DFT results

Compound & Space group & System & Method & Remark & Result \\
\hline
Fe2Pt5Zn & I4/mmm & using the Fe2Ni5Zn cell parameters & DFT-PBEsol & - & mean density of states in a window of roughly ±0.2 eV centred on EF 0.798 states/eV per atom; DOS spin polarization near EF 19.87 %; largest on-site spin moment 1.652 μB \\
Sc2Ag2Cu2MgIn & P-4m2 & - & hybrid DFT (HSE06) & - & mean density of states in a window of roughly ±0.2 eV centred on EF 0.459 states/eV per atom \\
MnFe3PdCo5 & Pmm2 & - & DFT (LDA) & doubtful & mean density of states in a window of roughly ±0.2 eV centred on EF 1.578 states/eV per atom; DOS spin polarization near EF -8.40 %; largest on-site spin moment 2.292 μB \\
NaTiS2 & P-3m1 & - & AM05 & - & mean density of states in a window of roughly ±0.2 eV centred on EF 0.575 states/eV per atom; mean magnitude of the group velocity on the Fermi surface 3.290 10⁵ m/s \\
NaUS4 & R-3m & - & hybrid DFT (HSE06) & - & mean density of states in a window of roughly ±0.2 eV centred on EF 0.601 states/eV per atom \\
MgTaAu6 & P4/mmm & - & hybrid DFT (HSE06) & - & mean density of states in a window of roughly ±0.2 eV centred on EF 0.415 states/eV per atom \\
LuAg2 & P6/mmm & using the LuIn2 cell parameters & DFT-PBEsol & - & mean density of states in a window of roughly ±0.2 eV centred on EF 0.743 states/eV per atom; mean magnitude of the group velocity on the Fermi surface 5.390 10⁵ m/s \\
Sr2WO4 & I4/mmm & - & DFT (r2SCAN) & - & mean density of states in a window of roughly ±0.2 eV centred on EF 0.310 states/eV per atom \\
W2GeSn3 & Cm & - & DFT-PBEsol & - & mean density of states in a window of roughly ±0.2 eV centred on EF 0.310 states/eV per atom \\
Nb2CrAg & P4/mmm & - & DFT-PBEsol & - & mean density of states in a window of roughly ±0.2 eV centred on EF 1.043 states/eV per atom; mean magnitude of the group velocity on the Fermi surface 2.607 10⁵ m/s \\
Nb2TaAu2 & I4/mmm & using the Nb2VAu2 cell parameters & DFT (LDA) & - & mean density of states in a window of roughly ±0.2 eV centred on EF 0.672 states/eV per atom \\
Zr3AlN & Cmcm & +2% [010] uniaxial strain & DFT-PBEsol & - & mean density of states in a window of roughly ±0.2 eV centred on EF 0.642 states/eV per atom; energy relative to the unstrained structure 3.295 meV/atom; applied uniaxial stress (σ > 0 for tension) 3.017 GPa \\
PdCdCu3 & C2/c & - & r²SCAN+rVV10 & - & mean density of states in a window of roughly ±0.2 eV centred on EF 0.290 states/eV per atom \\
MnRhNiGa & Pmmm & - & PBEsol+SOC & - & mean density of states in a window of roughly ±0.2 eV centred on EF 0.410 states/eV per atom; largest on-site spin moment 3.489 μB; maximum absolute m_orb over all atomic sites 0.022 μB \\
AlSb & P63/mmc & - & PBEsol+D3(BJ) & - & mean density of states in a window of roughly ±0.2 eV centred on EF 0.370 states/eV per atom; mean magnitude of the group velocity on the Fermi surface 8.162 10⁵ m/s \\
Pd5AuBi4 & Immm & shear strain of +2.25% between the [010] and [001] directions & rev-vdW-DF2 & - & mean density of states in a window of roughly ±0.2 eV centred on EF 0.469 states/eV per atom \\